DFT results

Q: What does DFT-r2SCAN give for 8H-SiC in P6₃mc, no. 186 (P63mc configuration 2 prior to optimization)?
A: The energy relative to the P63mc (form 1) structure is 0.07 meV/atom.